Calculated properties

We ran HSEsol+SOC on C5 Nb2 Si3 (P3m1) and found that its density of states within about 0.4 eV of the Fermi level is 0.259 states/eV per atom. When Co1 Mg2 Sn1 (P63/mmc) is calculated with HSE06, the density of states within about 0.4 eV of the Fermi level is 0.437 states/eV per atom. We ran PBEsol on Pb substituting for Al in Ta6AlGe (Pm-3) (1 in 4) and found that its density of states within about 0.4 eV of the Fermi level is 1.010 states/eV per atom. We ran PBEsol on Ga_Pt (site 5 of 7) in Ag5 Pt7 (Cm) (1 of 21 replaced) and found that its density of states within about 0.4 eV of the Fermi level is 0.775 states/eV per atom.